Calculated properties

Q: What does HSE06 hybrid DFT give for interstitial Ag in Dy2O3 (space group Ia-3) (remark: a lower state may be missing; the guest may have taken a host atom's site; the carriers may be the host's own; less sure for a partly filled d or f shell; the host's gap may be too narrow; this method missed its lab check)?
A: The (+/-) level relative to the valence band maximum is 4.38 eV and the (+/-) level's depth below the conduction band minimum is 1.08 eV.

Task: estimate the r2SCAN meta-GGA result for Pt on Zr's site in monoclinic ZrO2 (space group P21/c) (net spin 1 μB at charge +1 and 0 μB at charge 0) (remark: this method missed its lab check).
Answer: (+/0) level relative to the valence band maximum 0.38 eV and (+/0) level's depth below the conduction band minimum 3.77 eV

Task: estimate the DD-RSH-CAM result for Mg_Hf in tetragonal hafnium oxide.
Answer: (2+/0) level relative to the valence band maximum 2.27 eV and (2+/0) level's depth below the conduction band minimum 5.08 eV

Q: What does G0W0 from r²SCAN + r²SCAN relaxation energies give for Re_Ga in CuAu-ordered Ga0.5Al0.5As (alloy with ordered site occupancies) (remark: spin-orbit coupling matters here, and is left out; less sure for a partly filled d or f shell; a charge may not be stable; not converged with the cell's size; not checked against measurements)?
A: The (0/-) level relative to the valence band maximum is 1.87 eV.

Q: What does r2SCAN meta-GGA give for the N_O-Al_Ge associate in quartz-type germanium dioxide (most stable configuration of each charge state) (remark: the pair may not be bound; not checked against measurements)?
A: The (0/-) level relative to the valence band maximum is 2.06 eV, the rate of change with pressure of ET − EV for the (0/-1) level is -21 meV/GPa and the d[EC − ε(0/-1)]/dP is 63 meV/GPa.

Task: estimate the DD-r²SCAN result for the O_i-C_i associate in 4H-silicon carbide (net spin moment: 1 μB for charge -1, 0 μB for charge -2).
Answer: (-/2-) level relative to the valence band maximum 3.15 eV and (-/2-) level's depth below the conduction band minimum 0.35 eV

Q: What does DD-RSH-CAM give for Mn_i in silicon carbodiimide nitride (Si2CN4) (space group Aea2) (remark: a lower state may be missing; less sure for a partly filled d or f shell; this method missed its lab check)?
A: The (-/2-) level relative to the valence band maximum is 5.94 eV and the (-/2-) level's depth below the conduction band minimum is 1.51 eV.

Q: What does r²SCAN with HSE06 band edges give for Pt_i in ordered In0.25Al0.75P (space group P-43m) (alloy with ordered site occupancies) (remark: a lower state may be missing; spin-orbit coupling matters here, and is left out; less sure for a partly filled d or f shell; the host's gap may be too narrow)?
A: The (+/0) level relative to the valence band maximum is 0.69 eV and the (+/0) level's depth below the conduction band minimum is 1.71 eV.

Q: What does r²SCAN+rVV10 with HSE06 band edges give for F on Se's site in Ge4SeS3 (space group P-1) (an ordered alloy) (remark: this method missed its lab check)?
A: The (+/-) level relative to the valence band maximum is 0.95 eV and the (+/-) level's depth below the conduction band minimum is 0.67 eV.

Q: What does r2SCAN meta-GGA give for the H_i-Sr_Hf associate in ordered Hf0.5Zr0.5O2 (space group Pc) (atomically ordered alloy, global-minimum geometry for each charge state q) (remark: not checked against measurements)?
A: The (-/3-) level relative to the valence band maximum is 3.22 eV, the rate of change with pressure of ET − EV for the (-1/-3) level is 8 meV/GPa and the d[EC − ε(-1/-3)]/dP is 5 meV/GPa.

Q: What does r2SCAN meta-GGA give for the Li_Be-F_O associate in alpha-beryllium oxide (most stable configuration of each charge state) (remark: the pair may not be bound; not checked against measurements)?
A: The (0/2-) level relative to the valence band maximum is 7.79 eV, the rate of change with pressure of ET − EV for the (0/-2) level is 30 meV/GPa and the d[EC − ε(0/-2)]/dP is 19 meV/GPa.

Task: estimate the HISS result for the V_Si-Sb_Si associate in zinc-blende Si0.5Ge0.5 (space group F-43m) (atomically ordered alloy, net magnetization 1 μB/cell (q = 0), 2 μB/cell (q = -1)) (remark: the same atoms are lower as another defect; the spin is unsure; this method missed its lab check).
Answer: (0/-) level relative to the valence band maximum 0.65 eV and (0/-) level's depth below the conduction band minimum 0.70 eV

Task: estimate the HISS result for the F_i-Pt_Si associate in diamond cubic silicon (space group Fd-3m) (overall spin moment 0 μB when the defect charge is +1, 1 μB when it is 0, metastable arrangement when it is +1) (remark: this method missed its lab check).
Answer: (+/0) level relative to the valence band maximum 0.71 eV and (+/0) level's depth below the conduction band minimum 0.71 eV

Task: estimate the r²SCAN with HSE06 band edges result for Al_i in ordered Mg0.125Zn0.875Se (space group F-43m) (alloy with ordered site occupancies) (remark: a lower state may be missing; the guest may have taken a host atom's site; an unsure finite-size correction; the host's gap may be too narrow).
Answer: (3+/+) level relative to the valence band maximum 1.59 eV and (3+/+) level's depth below the conduction band minimum 0.90 eV

Task: estimate the G0W0 from r²SCAN + r²SCAN relaxation energies result for Pd_Al in YAG (YAG) (site 16a, first coordination shell 6 × O, average site–O distance 1.92 Å) (remark: less sure for a partly filled d or f shell; a charge may not be stable; the host's gap may be too narrow; not converged with the cell's size; not checked against measurements).
Answer: (2-/3-) level relative to the valence band maximum 6.01 eV

Q: What does HSE06 hybrid DFT give for Na_Zr in zircon-type ZrSiO4 (remark: the host's gap may be too narrow)?
A: The (+/-) level relative to the valence band maximum is 1.01 eV, the (+/-) level's depth below the conduction band minimum is 5.45 eV, the (-/3-) level relative to the valence band maximum is 1.54 eV and the (-/3-) level's depth below the conduction band minimum is 4.91 eV.

Task: estimate the DD-r²SCAN result for the O_i-Sn_In associate in IGZO (InGaZnO4) (space group P2/m) (cation-ordered model, 6-fold O-coordinated In site, mean neighbour distance 2.19 Å, spin moment 1 μB at charge 0 and 0 μB at charge -1) (remark: one charge is never the lowest (negative U); it has rearranged away from the named sites; the pair isn't bound at some charges).
Answer: (0/-) level relative to the valence band maximum 2.73 eV and (0/-) level's depth below the conduction band minimum 1.35 eV

Task: estimate the DD-RSH-CAM result for Rh_Sn in alpha-tin monoxide (space group P4/nmm) (remark: an unsure finite-size correction; less sure for a partly filled d or f shell; the host's gap may be too wide; this method missed its lab check).
Answer: (0/-) level relative to the valence band maximum 0.21 eV

Q: What does DD-RSH-CAM give for C_i in antimonselite (antimony selenide) (remark: a lower state may be missing; this method missed its lab check)?
A: The (4+/2+) level relative to the valence band maximum is 0.31 eV, the (4+/2+) level's depth below the conduction band minimum is 1.06 eV, the (2+/2-) level relative to the valence band maximum is 0.67 eV and the (2+/2-) level's depth below the conduction band minimum is 0.71 eV.

Task: estimate the r²SCAN with HSE06 band edges result for Pt_Ga in ordered Ga0.125Al0.875N (space group Cm) (alloy with ordered site occupancies) (remark: spin-orbit coupling matters here, and is left out; less sure for a partly filled d or f shell; a charge may not be stable; an unsure finite-size correction; the host's gap may be too narrow).
Answer: (3+/2+) level relative to the valence band maximum 0.10 eV and (3+/2+) level's depth below the conduction band minimum 5.12 eV

Task: estimate the r2SCAN meta-GGA result for the H_i-P_Te associate in zinc-blende ZnTe (most stable configuration of each charge state) (remark: the pair may not be bound; not checked against measurements).
Answer: (0/2-) level relative to the valence band maximum 1.58 eV, rate of change with pressure of ET − EV for the (0/-2) level -28 meV/GPa and d[EC − ε(0/-2)]/dP 129 meV/GPa

Q: What does PBEsol on r²SCAN geometries give for a single Sb impurity in organosilicate low-k glass (SiCOH) with one methyl group for each three Si (averaged over the lowest-energy site in each cell) (remark: not checked against measurements; the glass is a bond-switching model)?
A: The (2+/+) level relative to the valence band maximum is 0.31 eV, the (+/0) level relative to the valence band maximum is 2.38 eV and the (0/-) level relative to the valence band maximum is 4.35 eV.

Task: estimate the r²SCAN+rVV10 with HSE06 band edges result for Pt on Bi's site in rhombohedral Bi2Te3 (space group R-3m) (remark: spin-orbit coupling matters here, and is left out; less sure for a partly filled d or f shell; a charge may not be stable; this method missed its lab check).
Answer: (+/0) level relative to the valence band maximum 0.62 eV, (+/0) level's depth below the conduction band minimum 0.22 eV, (0/-) level relative to the valence band maximum 0.72 eV and (0/-) level's depth below the conduction band minimum 0.13 eV

Q: What does r²SCAN with HSE06 band edges give for B on Sn's site in Zn2SnO4 (space group P4122) (remark: not converged with the cell's size; a charge may not be stable; the carriers may be the host's own; the host's gap may be too narrow; the carriers probably lie mostly on the host's atoms; this method missed its lab check)?
A: The (3+/2+) level relative to the valence band maximum is 0.11 eV and the (3+/2+) level's depth below the conduction band minimum is 3.16 eV.

Q: What does r2SCAN meta-GGA give for Pb_Zn in wurtzite zinc oxide (space group P63mc) (net spin moment: 0 μB for charge +2, 1 μB for charge +1) (remark: this method missed its lab check)?
A: The (2+/+) level relative to the valence band maximum is 0.14 eV and the (2+/+) level's depth below the conduction band minimum is 1.12 eV.

Q: What does PBEsol on r²SCAN geometries give for an excess Ge atom in non-crystalline ZrO2 (averaged over the lowest-energy site in each cell) (remark: not checked against measurements; a learned potential made the glass; charge or spin leaves the guest in some cells)?
A: The (2+/0) level relative to the valence band maximum is 2.81 eV.

Q: What does r²SCAN+rVV10 give for (Ti_MoV_Te) pair in suspended monolayer 2H-MoTe2 (remark: such values missed their lab check)?
A: The (0/-) level relative to the valence band maximum is 0.68 eV and the (0/-) level's depth below the conduction band minimum is 0.49 eV.

Q: What does DD-RSH-CAM give for Ag_Ta in anosovite-type tantalum(V) nitride (site 8f (6 × N, mean bond length 2.09 Å)) (remark: less sure for a partly filled d or f shell)?
A: The (2+/3-) level relative to the valence band maximum is 1.53 eV, the (2+/3-) level's depth below the conduction band minimum is 0.78 eV, the (3-/4-) level relative to the valence band maximum is 1.74 eV and the (3-/4-) level's depth below the conduction band minimum is 0.57 eV.

Task: estimate the HSE06 hybrid DFT result for W_Hf in hafnium silicate (HfSiO4) (space group I41/amd) (remark: spin-orbit coupling matters here, and is left out; less sure for a partly filled d or f shell; the host's gap may be too narrow).
Answer: (2+/+) level relative to the valence band maximum 2.59 eV, (2+/+) level's depth below the conduction band minimum 4.65 eV, (+/0) level relative to the valence band maximum 4.03 eV, (+/0) level's depth below the conduction band minimum 3.22 eV, (0/-) level relative to the valence band maximum 5.42 eV and (0/-) level's depth below the conduction band minimum 1.82 eV

Task: estimate the DD-r²SCAN result for Mo_Al in alpha-alumina (overall spin moment 0 μB when the defect charge is -3, 1 μB when it is -4, metastable arrangement when it is -3) (remark: a lower electronic state was found; an unsure charge correction).
Answer: (3-/4-) level relative to the valence band maximum 7.45 eV and (3-/4-) level's depth below the conduction band minimum 2.70 eV

Q: What does HISS give for the V_In-Ga_In associate in cubic indium oxide (on In bonded to 6 O at 2.19 Å on average and In bonded to 6 O at 2.19 Å on average, magnetization 0 μB per cell at charge -1 and 1 μB per cell at charge -2, not the lowest-energy form at charge -1) (remark: one charge is never the lowest (negative U); this method missed its lab check)?
A: The (-/2-) level relative to the valence band maximum is 2.75 eV and the (-/2-) level's depth below the conduction band minimum is 0.80 eV.

Q: What does DD-r²SCAN give for the V_O-Ca_Y associate in bixbyite yttrium oxide (most stable configuration of each charge state) (remark: not checked against measurements)?
A: The (0/-) level relative to the valence band maximum is 5.43 eV, the rate of change with pressure of ET − EV for the (0/-1) level is 12 meV/GPa and the d[EC − ε(0/-1)]/dP is 17 meV/GPa.